Formula & Symmetry & System & Functional & Remark & Result \\
\hline
InGaZnO$_4$ in a low-density amorphous state at 5.24 g/cm³ & - & O atom (bonded to 1 Ga and 2 Zn; 3.22 Å from the defect) at an O vacancy holding one H (charge -1; as H on metal; the missing O was bonded to 1 In, 1 Ga and 1 Zn; nearest metals In at 1.5 Å, Ga at 1.7 Å, Zn at 1.9 Å, Zn at 3.4 Å and Zn at 3.4 Å) & LAK on r2SCAN geometries & such values missed their lab check; a learned potential made the glass; metals trap two of the electrons, and in HSE06 such forms are almost never as stable as charge +1 & C_Q (e²qQ/h) of ¹⁷O 3.60 MHz \\
surface reaction CH$_3$C(C)CHCCH$_2$_ads → CH$_3$C(C)CH_ads + CH$_2$C_ads over Ru(0001) & - & - & r2SCAN+rVV10//rev-vdW-DF2 & the same calculation in rev-vdW-DF2 missed its lab check & forward activation barrier from the adsorbed reactant 0.67 eV \\
model SiOCH surface (methylated a-SiO$_2$, 2.8 Si-CH$_3$ and 1.4 OH per nm²) bearing O-MoO$_2$Br* formed from O-H* and MoO$_2$Br$_2$ with release of HBr & - & reaction MoO2Br* + H2 → MoHOBr(OH)*, 1.45 nm² supercell, gas pressure 10 Pa & transition-state theory on r2SCAN+rVV10 & not checked against measurements; one patch of a glass that a learned potential made; the slab may have a lower form; with estimated vibrations & log10(ν / s⁻¹) of the reaction out of the adsorbed state at 250 °C 9.8; log10 of the rate constant from the adsorbed state in s⁻¹ at 250 °C -5.0 \\
diamond cubic silicon & Fd$\bar{3}$m & Au$_{\mathrm{Si}}$-H$_{\mathrm{i}}$ associate, charge 0, spin 1, about Cs symmetry, nucleus: Si with 4 Si at 2.35 to 2.36 Å, 3.77 Å from the atom with the most spin, mean of 2 alike & PBEsol on HSE06 geometries & the ground state is unsure & site spin magnetisation (Voronoi-cell integration) 0.039 electrons \\
H$_2$O$_2$* → 2 OH* on Mo(110) & - & - & RPBE//rev-vdW-DF2 & no saddle, as the path falls straight to the products; a reactant or product has no intact minimum & maximum energy along the proposed reaction path, relative to the gas-phase reactant -1.16 eV \\
MeNH2 adsorbed on fluorinated monoclinic HfO2(-111), with 18.3 F per nm² & - & not dissociated, surface concentration 0.76E14 cm-2 & HSE06-D3//r2SCAN+rVV10 & not checked against measurements; the surface is metastable, as it has a lower form; a bond of the surface opens & adsorption energy, defined as E(adsorbate/surface) − E(surface) − E(free adsorbate) -1.63 eV \\
bare anatase TiO$_2$(001) & - & etch step HF(g) → F (on 1 Ti) + H (on 1 O) (HF splitting its H-F bond, starting over Ti and O), cell area 1.28 nm² & r2SCAN+rVV10 & - & zero-point contribution to the reaction energy, referenced to the separated reactants and taken to the product 0.11 eV \\